Simulation summary

When the (20-3) face of Hf5Zr2N2 (space group No. 12) is calculated with r²SCAN, the work function is 3.60 eV.
We ran r2SCAN+rVV10 on ZnGa2GeAs4 (space group No. 121) and found that its formation energy is -0.33 eV per atom.
We ran r2SCAN+rVV10 on the (100) surface of Pb2InTe2Br (space group P21/m) and found that its surface energy is 0.22 J/m².
When the (100) face of Zr2Fe3Ni (space group No. 51) is calculated with r²SCAN, the surface energy is 2.40 J/m².
We ran r²SCAN on Ag3ReO4Te (space group P213) and found that its volume is 20.8 Å³ per atom.
We ran r²SCAN on PbZr23Sn8O64 (space group No. 111) and found that its density is 6.55 g/cm³, its energy above competing phases is 52 meV/atom and its cohesive energy is 6.67 eV/atom.
We ran HSE06 on Ac2Zr2O7 (space group No. 4) and found that its net magnetic moment is 0.00 μB per atom.
When Be3TaN3 (space group No. 194) is calculated with r²SCAN, the bulk modulus is 264 GPa.